rev-vdW-DF2 run on monoclinic ZrO2 (remark: doubtful) finished: harmonic mean of the directional hole effective masses = 2.748 mₑ
LDA (VWN) run on tetragonal ordered HgCl0.5I0.5 (space group No. 107) finished: harmonic mean of the directional hole effective masses = 0.786 mₑ
RPBE run on Hf3S5Se, two-dimensional structure finished: harmonic mean of the directional hole effective masses = 0.266 mₑ
PBEsol run on YAlN2 (space group R-3m) finished: harmonic mean of the directional hole effective masses = 0.444 mₑ
PBEsol+D3(BJ) run on orthorhombic ordered Hg0.25Cd0.75S0.5Se0.5 (space group No. 25) finished: harmonic mean of the directional hole effective masses = 0.164 mₑ, isotropic shear modulus μ (Hill approximation) = 12.10 GPa, Young's modulus (Voigt–Reuss–Hill average) = 34.09 GPa, ν_VRH = 0.409, isotropic aggregate V_P = 3.603 km/s
PBEsol run on rhombohedral Li6InAuS4 (space group No. 148) (remark: doubtful) finished: harmonic mean of the directional hole effective masses = 0.761 mₑ
PBEsol run on hexagonal CO2 (space group No. 180) (remark: doubtful) finished: harmonic mean of the directional hole effective masses = 1.742 mₑ
PBEsol run on monoclinic Ge2HfN4 (space group No. 6), (010) plane strained biaxially by +3% (remark: doubtful) finished: harmonic mean of the directional hole effective masses = 1.175 mₑ, elastic strain energy = 22.80 meV per atom
PBE run on orthorhombic Pb2InNbO6 (space group No. 38), (100) plane strained biaxially by -2% (remark: doubtful) finished: harmonic mean of the directional hole effective masses = 1.284 mₑ
LAK run on Sn2HfTiO6 (space group Amm2), +2.4% uniaxial strain along [001] finished: harmonic mean of the directional hole effective masses = 0.539 mₑ
r2SCAN run on BaSrHf2O6 (space group P4/mmm), -2% uniaxial strain along [010] finished: harmonic mean of the directional hole effective masses = 1.306 mₑ, elastic strain energy = 4.643 meV per atom, uniaxial tensile stress (negative in compression) = -5.213 GPa
PBEsol run on InScO3 (space group P3m1), +1.2% biaxial strain in the (11-20) plane (remark: doubtful) finished: harmonic mean of the directional hole effective masses = 1.271 mₑ
AM05 run on rhombohedral ordered In0.2Al0.8N (space group No. 166), (0001) plane strained biaxially by -1.5% finished: harmonic mean of the directional hole effective masses = 0.685 mₑ, elastic strain energy = 8.075 meV per atom, average of the two in-plane principal stresses (tension taken as positive) = -9.833 GPa
LDA run on rhombohedral ordered InP0.8As0.2 (space group No. 160) finished: harmonic mean of the directional hole effective masses = 0.095 mₑ
PBEsol run on monoclinic ordered Sn1.5Ge0.5SiN4 (space group No. 6), (001) plane strained biaxially by -2.4% (remark: doubtful) finished: harmonic mean of the directional hole effective masses = 1.760 mₑ
PBEsol run on rhombohedral LaSc2FeO6 (space group No. 146) finished: harmonic mean of the directional hole effective masses = 3.457 mₑ, maximum atom-resolved spin moment = 3.956 μ_B